With PBEsol, we obtain for a neutral Zn-site vacancy (site 1 of 6) in Zn2SSe in Cm (36-atom supercell, elemental reference states) a formation energy of 3.2 eV. With PBEsol, we obtain for a neutral O interstitial in Ti4GeSi7 in C2 (24-atom cell, from the pure elements) a formation energy of -1.0 eV. With r2SCAN+D3(BJ)-ATM, we obtain for a neutral Ga-site vacancy in Cu2GaAlO4 in P-3m1 (32-atom supercell, elemental reference states) (remark: doubtful: it includes the strain energy of another functional's geometry) a formation energy of 7.3 eV. With RPBE, we obtain for a neutral O interstitial defect in BaS2 in C2/c (24-atom simulation cell, S-rich chemical potentials) (remark: doubtful: it includes the strain energy of another functional's geometry) a formation energy of -0.9 eV. With PBEsol, we obtain for a neutral O vacancy in anatase HfO2 in I41/amd (30-atom cell, O-rich) (remark: doubtful: it includes the strain energy of another functional's geometry) a formation energy of 6.8 eV. Calculations on a neutral Ni-site vacancy in D019 Ni3Sn (24-atom simulation cell, Ni-rich chemical potentials) with PBE yield a formation energy of 0.8 eV. With PBEsol, we obtain for a neutral Cu vacancy in Cu3Sn in P63/mmc (24-atom cell, Sn-rich) a formation energy of 0.5 eV. With SevenNet-0 (machine-learned potential), we obtain for a neutral Al-site vacancy (next to 2 As and 2 P) in Al4PAs3 in Amm2 (32-atom supercell, elemental reference states) a formation energy of 2.8 eV. With WC, we obtain for a neutral O-site vacancy (next to 1 Al and 2 Ga) in Ga2Al2GeO8 in C2/m (39-atom supercell, elemental reference states) (remark: doubtful: it includes the strain energy of another functional's geometry) a formation energy of 3.8 eV. Calculations on a neutral H interstitial defect in MgZnO2 in Pmc2_1 (32-atom supercell, elemental reference states) with PBE yield a formation energy of 1.6 eV. With MACE-MPA-0 (machine-learned potential), we obtain for a neutral Se-on-Sb antisite in AsSbSe3 in Pnma (40-atom supercell, elemental reference states) (remark: doubtful: it includes the strain energy of another functional's geometry) a formation energy of 1.4 eV. With BLYP+D3(BJ), we obtain for a neutral B-on-Al antisite (site 2 of 2) in InAlBN3 in Cm (36-atom supercell, elemental reference states) (remark: doubtful: it includes the strain energy of another functional's geometry) a formation energy of 1.3 eV. With PBE, we obtain for a neutral O-site vacancy (next to 1 Ti) in tetragonal perovskite BaTiO3 (30-atom supercell, elemental reference states) a formation energy of 5.4 eV. With PBEsol, we obtain for a neutral O-site vacancy (site 4 of 4) in MgZn3O4 in Pm (32-atom supercell, elemental reference states) a formation energy of 4.2 eV. With optB88-vdW, we obtain for a neutral Te-site vacancy (next to 6 Pb) in Pb5CdTe6 in P-1 (24-atom supercell, elemental reference states) (remark: doubtful: it includes the strain energy of another functional's geometry) a formation energy of 2.2 eV. With SevenNet-l3i5 (machine-learned potential), we obtain for a neutral Cl-site vacancy in AlCl3 in R-3c (32-atom simulation cell, Cl-rich chemical potentials) a formation energy of 1.9 eV. Calculations on a neutral O-site vacancy (site 3 of 4) in Sn2GeSiO8 in Cmm2 (24-atom supercell, elemental reference states) with revTPSS (remark: doubtful: it includes the strain energy of another functional's geometry) yield a formation energy of 4.2 eV. With r2SCAN+rVV10, we obtain for a neutral In vacancy in rock-salt InP in Fm-3m (32-atom cell, In-rich) (remark: doubtful: it includes the strain energy of another functional's geometry) a formation energy of 2.5 eV. Calculations on a neutral Sb vacancy in Mg3Sb2 in P-3m1 (45-atom cell, Mg-rich) with PBEsol (remark: doubtful) yield a formation energy of 1.2 eV. Calculations on a neutral Zn interstitial in KZnP in P63/mmc (under -1% of biaxial strain in the (0001) plane, 24-atom cell, from the pure elements) with PW91 (remark: doubtful: it includes the strain energy of another functional's geometry) yield a formation energy of 2.2 eV. With WC, we obtain for a neutral C vacancy in CrCS in Pmn21 (24-atom cell, from the pure elements) (remark: doubtful: it includes the strain energy of another functional's geometry) a formation energy of -1.0 eV. With MACE-MPA-0 (machine-learned potential), we obtain for a neutral Pt-site vacancy in L10 PtFe in P4/mmm (32-atom simulation cell, Pt-rich chemical potentials) (remark: not the ground state) a formation energy of 2.2 eV. With PET-OMAD-S (machine-learned potential), we obtain for neutral interstitial Se in NbSeTe in P3m1 (36-atom supercell, elemental reference states) (remark: doubtful: it includes the strain energy of another functional's geometry) a formation energy of 1.4 eV. Calculations on a neutral F interstitial in GaP in R-3m (28-atom cell, P-rich) with rSCAN (remark: doubtful: it includes the strain energy of another functional's geometry) yield a formation energy of -1.9 eV.